Computed values

According to harmonic transition-state theory on RPBE//rev-vdW-DF2, the CH3OH* → CH2OH* + H* step on an Rh(111) slab with 2.5 Me-amd per nm² already adsorbed (1.57 nm² cell, Me-amd: N,N'-dimethylacetamidinate) has a log10 k_fwd (s⁻¹) at 200 °C of 0.7, a log10 k_fwd (s⁻¹) at 300 °C of 2.7, a log10 k_fwd (s⁻¹) at 400 °C of 4.0 and a 300 °C reverse rate constant per site at unit coverages, log10(k/s⁻¹) of 8.0.

According to r2SCAN on r2SCAN+rVV10 geometries, a Si atom (in Cl5Si2; bonded to 2 Cl and Si, and to As of the surface) of reacted Si2Cl6 (split into Cl5Si2 (on As) and Cl (on Ga)) on clean (110) surface of In0.5Ga0.5As (surface coverage 0.69 nm⁻²) (remark: the alloy is an ordered stand-in; other products may be lower) has an initial-state Bader charge of Si (no core hole) of 1.85 e, a Bader atomic charge q(Si) in the core-hole final state, hole charge counted of 0.69 e and a screening electrons gained by the adsorbate with the core hole (Bader count, which overstates charge transfer) of 0.86.

At the RPBE//r2SCAN+rVV10 level, the reaction SiH3(g) + Cl* → SiH3Cl(g) (abstraction by a radical) at a surface Si atom on Cl-covered Si(110) (1.25 nm² cell) (remark: r2SCAN+rVV10 missed its lab check on barriers; a barrierless path may exist; includes the strain of a crowded layer) shows a barrier of the reverse reaction, largest rise from a local minimum to a saddle point of 1.45 eV.

According to r2SCAN on HSE06 geometries, Ge on Y's site next to N on O's site in cubic Y2O3 in Ia-3 (charge +3, spin 1/2, on the Y site with 6 O at a mean 2.28 Å, about C1 symmetry, nucleus: N with 1 O at 1.35 Å, 1 Ge at 1.90 Å and 1 Y at 3.13 Å, part of the defect and with the most spin) has a ¹⁴N quadrupole coupling constant e²qQ/h of -4.29 MHz and a local spin population from Voronoi analysis of 0.711 electrons.

At the hybrid DFT (HSE06) level, an interstitial Mn atom in cuprite (red copper oxide) shows a shortest Mn–O separation, defect charge +2 of 2.11 Å.

At the r2SCAN+rVV10 on rescaled rev-vdW-DF2 geometries level, inward diffusion of H at the Si-terminated TaSi2(10-12) surface (1.0 H atoms/nm², from its most stable site up to 2.15 Å deep to that 2.15 to 4.3 Å deep) (remark: not checked against measurements; not the effective barrier, as the route passes a lower minimum that would trap the atom) shows a saddle-point energy relative to the initial site, ZPE not included of 0.52 eV.

According to ωB97M-V/SMD//B3LYP-D4, wet-chemical Ge-Si bond oxidation in SiGe (GeH(OH)2-SiH3 cluster) by aqueous H2O2 containing HF (nonconcerted oxidation, 3 additional explicit H₂O, 1 M preformed etchant complex) (remark: this method missed its lab check; B3LYP-D4 and ωB97M-V disagree, so the saddle may be misplaced; ωB97M-V's barriers for Ge and SiGe are far above those from measured etch rates) has a ΔE‡_elec(gas) contribution to ΔG‡ (25 °C) of 79.2 kJ mol⁻¹, a continuum solvation contribution to ΔG‡ at 25 °C of 14.1 kJ mol⁻¹, a ZPE correction to the activation free energy at 25 °C of -15.7 kJ mol⁻¹, a ΔH‡_thermal (25 °C, excl. ZPE) of -1.5 kJ mol⁻¹ and an entropic contribution (−TΔS‡) to the Gibbs free energy of activation at 25 °C of 3.2 kJ mol⁻¹.

At the HISS level, a Ge vacancy near the interface of SiO2 on Ge(001) (0.8 Å into the Ge from interface 1, at a site bonded to 2 Ge + 2 O) (remark: one site in one model; the defect moves or rebonds away from this site; includes a wider rearrangement of the stack; the carrier is trapped on other atoms nearby; not converged with the cell's size; the same calculation in HSE06 missed its lab check) shows a -1/-3 CTL with respect to the VBM of Ge of 0.91 eV.

At the rev-vdW-DF2//r2SCAN+rVV10 level, the removal of one surface atom as NbBr3(g) on bare Nb(110) following bromine adsorption, 6.5 × 10¹⁴ cm⁻² Br added (surface unit cell of 0.92 nm²) (remark: not checked against measurements; an upper bound) shows a removal energy at the easiest site found, with any ligands taken from the surface of 8.46 eV.

According to PBEsol ΔSCF on HSE06 geometries, an O atom (bonded to 1 Ga at 1.84 Å, 1 Zn at 1.99 Å and 1 In at 2.15 Å; 2.0 Å from the defect's centre; 1.9 Å into the amorphous InGaZn4O7 from the interface) at a Zn vacancy with added H (charge -1; 1.4 Å into the amorphous InGaZn4O7 from the interface) in a stack of amorphous HfO2 on amorphous InGaZn4O7 (remark: atoms' shifts narrowly missed their lab check; one small model of the interface; includes a wider rearrangement of the stack; the passivant doesn't stay bonded at the defect) has an O 1s core-electron binding energy shift (ΔCEBE), zeroed at the interior average of the amorphous InGaZn4O7 film without the defect of -0.06 eV, an O 1s binding energy shift due to initial-state effects, relative to the line averaged over the interior of the amorphous InGaZn4O7 before the defect is introduced of -0.35 eV and a screening contribution to the O 1s binding-energy shift with respect to the average inside the a-InGaZn4O7 without the defect of 0.29 eV.

At the PBEsol on r2SCAN geometries level, V on Si's site in IrSi in Pnma (remark: not checked against measurements) shows a heat of solution of vanadium (references: bulk V and bulk Si) of 1.61 eV.

At the harmonic transition-state theory on RPBE//rev-vdW-DF2 level, the reaction Al(N(CH3)2)2(Cp)* → Al(N(CH3)2)2* + (Cp)* on Al/Cu-terminated η2-CuAl(001) (axes b < c < a) (remark: an adsorbate's ring lies on the surface, and has nearly left its metal; the barrier may be too low, as DFT didn't follow the whole path) shows a log10 k_fwd (s⁻¹) at 200 °C of 9.4, a log10 k_fwd (s⁻¹) at 300 °C of 10.3 and a log10 k_fwd (s⁻¹) at 400 °C of 11.0.

At the r2SCAN on HSE06 geometries level, Mg on Ti's site next to interstitial H in anatase TiO2 in I41/amd (charge 0, spin 1/2, about Cs symmetry, nucleus: O with 2 Ti at 2.06 Å and 1 Mg at 2.18 Å, with the most spin) (remark: this charge is never the stable one) shows a ¹⁷O CQ of -13.8 MHz and a local spin population from Voronoi analysis of 0.839 electrons.

According to hybrid DFT (HSE06), substitutional Co on the In site in indium monoarsenide (defect charge -1, spin magnetic moment 3 μB) (remark: its small supercell probably lowers the symmetry) has a shortest Co–As distance around Co (×4) of 2.48 Å and a Co–As bond-stretching force constant (4 nearest As neighbours) of 4.2 eV/Å².

At the hybrid DFT (HSE06) level, substitutional La on the Zr site complexed with substitutional N on the O site in zirconium(IV) silicate in I4_1/amd (charge +1, spin 1/2, about C1 symmetry, nucleus: Zr with 7 O at 2.04 to 2.50 Å and 1 N at 2.26 Å, 2.26 Å from the atom with the most spin) (remark: a lower, rearranged state exists; the isotropic part is numerically unsure by about 3 MHz; the isotropic part lacks core polarization) shows an isotropic component of the ⁹¹Zr hyperfine tensor of 9.48 MHz.

At the LDA on r2SCAN+rVV10 geometries level, a free-standing (-111) slab of monoclinic (P21/c) ZrO2 with 6 cation layers (bare film, 1 Zr replaced by Al and 1 O replaced by F per 44 Å², dopants one cation layer below the surface) (remark: the same calculation in r2SCAN+rVV10 missed its lab check) shows a segregation energy relative to the film center (negative = favorable) of -0.190 eV per Al.